Simulation summary

We ran SevenNet-0 (machine-learned potential) on Ga_P^{0} (site 2 of 3) in Ga2Al2NP3 [#1] (32-atom cell, μi = μi(pure element)) and found that its defect formation energy is 1.49 eV.

When Va_La^{0} in LaPdGaN [#129] (32-atom cell, μi = μi(pure element)) is calculated with r2SCAN meta-GGA, the defect formation energy is 4.37 eV.

When P_O (6-fold site) in CsNaTiO3 [#63] (1 out of 18) is calculated with DFT (PBEsol) (remark: doubtful: it relaxed to a cell whose proportions differ from the given one's by over 8%), the net spin moment of the cell is 1 μB and the largest spin moment on one atom is 0.431 μB.

When Fe5CoNi4 [#83] is calculated with MEAM (force field) (remark: doubtful: it relaxed to a cell whose proportions differ from the given one's by over 8%), the elastic constant C44 is 86.62 GPa, the Poisson's ratio (Hill average) is 0.336, the longitudinal speed of sound in a polycrystal is 5.809 km/s, the transverse speed of sound in a polycrystal is 2.889 km/s and the elastic Debye temperature is 428.2 K.

When YbAgBi [#186] is calculated with HSE06 hybrid DFT, the density of states within about 0.2 eV of the Fermi level is 0.038 states/eV per atom.

We ran DFT (PBEsol) on a (10-10) film of Ti6CuTe2 (about 12 Å thick (on the ordered crystal's own axes), with V for the outermost Ti) and found that its mean distance to the nearest neighbour is 2.601 Å, its height between the outermost atoms is 10.45 Å and its distance from a replaced site to the nearest atom of the rest of the film is 2.533 Å.

When TaNb2W2Mo [#65] is calculated with r²SCAN+SOC, the density of states within about 0.2 eV of the Fermi level is 0.704 states/eV per atom.

We ran rVV10 on RhSbSe4 [#12] (remark: without LO-TO splitting) and found that its top optical phonon is 234 cm⁻¹.

When the Pd2Au2Cu(110) surface [#12] (14.1 Å thick layer) is calculated with HISS (remark: doubtful: it includes the strain energy of another functional's geometry), the surface energy is 1.38 J/m².

We ran HISS on RuPdGaAl [#216] and found that its density of states within about 0.4 eV of the Fermi level is 0.267 states/eV per atom.

We ran PET-MAD-S 1.6 (machine-learned potential) on Pd2PtF9 [#150] (remark: doubtful: the cell and its end members may not have kept one structure) and found that its energy of mixing from PdF3 and PtF3 in the P321 structure is -21.96 meV/atom.

We ran HSE06 hybrid DFT on the RuPS(001) surface [#14] (10.8 Å thick layer) and found that its electron affinity is 4.78 eV.